DFT results

## Sc3CoIn2 (space group P4/mmm), (110) surface, 9.0 Å film
r²SCAN+rVV10 results
magnetization M: 0.01 Bohr magnetons per atom